crystal, case, method, remark, stable charge state q at EF = EV (amorphous HfO₂) [e], "q(EF = E_CBM), a-HfO₂ [e]"
an O vacancy with Mg in place of Hf beside it near the interface of amorphous HfO2 on amorphous SiO2, 1.2 Å into the amorphous HfO2 from interface 1, hybrid DFT (HSE06), one site in one model; shallow levels aren't counted; a nearby site is lower; a lower state of another sort isn't counted, 0.00, -2
an O vacancy near the interface of amorphous HfO2 on amorphous Al2O3, "0.1 Å into the amorphous Al2O3 from interface 1, at a site bonded to 1 Al + 2 Hf", DFT (r2SCAN), one site in one model; shallow levels aren't counted; the defect moves or rebonds away from this site; a lower structure may be missing, 2, -1